DFT results

## La3SnC (I4mm)
DFT-r2SCAN results
remark: doubtful: it relaxed to a cell whose proportions differ from the given one's by over 8%
heat of formation: -0.5 eV per atom

## TiMnF6 (Fm-3m)
DFT-r2SCAN results
heat of formation: -3.4 eV per atom

## BiIrLiAsO6 (R3)
MACE-MPA-0 (machine-learned potential) results
heat of formation: -1.3 eV per atom

## NiIrLaCa (Amm2)
optB88-vdW results
remark: doubtful: it includes the strain energy of another functional's geometry
heat of formation: -0.5 eV per atom

## Rh2CoY2Ge (C2/m)
DFT-HSE06 results
heat of formation: -0.7 eV per atom

## RuNi3Zn2Ca4 (Cm)
DFT-r2SCAN results
heat of formation: -0.2 eV per atom

## Mg2CaTe3 (Cmcm)
optB88-vdW results
remark: doubtful: it includes the strain energy of another functional's geometry
heat of formation: -1.1 eV per atom

## Y3Hg2Ga (P4/mmm)
DFT-PBEsol results
heat of formation: -0.6 eV per atom